r2SCAN on HSE06 geometries run on monoclinic ZrO2 [P21/c], La on Zr's site next to interstitial H, charge -1, spin 1/2, about C1 symmetry, nucleus: Zr with 7 O at 2.14 to 2.23 Å and 1 H at 2.37 Å, with the most spin (remark: hardly checked against measurements for such a metal; this charge is never the stable one; much of the isotropic part may be the PAW potential's error; the isotropic part is numerically unsure by about 3 MHz; the orbital term is left out, and may be large; the isotropic part lacks core polarization; in a test radical the isotropic part was over 25% off the all-electron value) finished: isotropic ⁹¹Zr hyperfine coupling a = 51.6 MHz